Simulation summary

1. GeBi<sub>2</sub>Sb<sub>2</sub>Se<sub>7</sub> [#156], [1-100]–[0001] shear strain: +1.5%: rev-vdW-DF2 total energy per atom referenced to zero strain 0.558 meV/atom, shear stress 0.457 GPa
2. NbTi<sub>3</sub>Si<sub>2</sub>Ge<sub>2</sub> [#47], uniaxial [010] strain of +1.5%: DFT (PBEsol) total energy per atom referenced to zero strain 1.003 meV/atom, uniaxial normal stress (compression negative) 1.962 GPa
3. InGa<sub>2</sub>Al<sub>3</sub>N<sub>6</sub> [#156], ε<sub>biax</sub> = -2.4% in the (11-20) plane: MACE-MPA-0 (machine-learned potential) total energy per atom referenced to zero strain 13.84 meV/atom, half-trace of the in-plane stress tensor (compression negative) -7.782 GPa
4. MnCo<sub>2</sub> [#164], uniaxial [1-100] strain of +2%: PET-OMat-S (machine-learned potential) total energy per atom referenced to zero strain 2.977 meV/atom, uniaxial normal stress (compression negative) 0.272 GPa
5. Ga<sub>3</sub>AlP<sub>2</sub>As<sub>2</sub> [#6], ε<sub>biax</sub> = +0.8% in the (001) plane: GFN1-xTB (tight binding) total energy per atom referenced to zero strain 1.119 meV/atom, half-trace of the in-plane stress tensor (compression negative) 0.993 GPa
6. WMoS<sub>2</sub>Te<sub>2</sub> [#156], [1-100]–[0001] shear strain: +6.75%: PET-OMat-S+D3(BJ) (machine-learned potential) total energy per atom referenced to zero strain 1.655 meV/atom, shear stress -0.102 GPa
7. CSi<sub>5</sub> [#187], ε<sub>biax</sub> = -0.5% in the (0001) plane: Tersoff (force field) total energy per atom referenced to zero strain 0.612 meV/atom, half-trace of the in-plane stress tensor (compression negative) -1.204 GPa
8. hcp Re [P63/mmc], +0.8% uniaxial strain along [1-100]: PET-OMat-S (machine-learned potential) total energy per atom referenced to zero strain 1.140 meV/atom, uniaxial normal stress (compression negative) 2.941 GPa
9. Zr<sub>2</sub>WMoS<sub>8</sub> [#156], uniaxial [1-100] strain of -1.5%: GFN1-xTB (tight binding) (remark: doubtful: it relaxed to a cell whose proportions differ from the given one's by over 8%) total energy per atom referenced to zero strain 1.545 meV/atom, uniaxial normal stress (compression negative) -1.742 GPa
10. wurtzite InP [P63mc], +2% biaxial strain in the (0001) plane, other dimensions held: WC total energy per atom referenced to zero strain 9.704 meV/atom, half-trace of the in-plane stress tensor (compression negative) 2.906 GPa
11. Zn2SSe [P3m1], -1.5% biaxial strain in the (0001) plane: revPBE+D3 total energy per atom referenced to zero strain 4.796 meV/atom, half-trace of the in-plane stress tensor (compression negative) -2.279 GPa
12. GeSSe [#9], uniaxial [001] strain of -1%: DFT (PBEsol) total energy per atom referenced to zero strain 0.301 meV/atom, uniaxial normal stress (compression negative) -0.369 GPa
13. WGeSi [Pm], -2% biaxial strain in the (001) plane: PET-OMAD-S (machine-learned potential) total energy per atom referenced to zero strain 17.78 meV/atom, half-trace of the in-plane stress tensor (compression negative) -10.43 GPa
14. In2Ga2SSe3 [P3m1], +1.5% uniaxial strain along [1-100]: PBE+D3(BJ) total energy per atom referenced to zero strain 1.201 meV/atom, uniaxial normal stress (compression negative) 0.984 GPa
15. InGa<sub>3</sub>O<sub>6</sub> [#8], biaxially strained by +1.5% in the (001) plane, cell otherwise fixed: GFN1-xTB (tight binding) total energy per atom referenced to zero strain 4.404 meV/atom, half-trace of the in-plane stress tensor (compression negative) 3.830 GPa
16. InGa<sub>2</sub>N<sub>2</sub>Sb [#44], ε<sub>biax</sub> = -2% in the (001) plane: MACE-MPA-0 (machine-learned potential) total energy per atom referenced to zero strain 4.671 meV/atom, half-trace of the in-plane stress tensor (compression negative) -2.243 GPa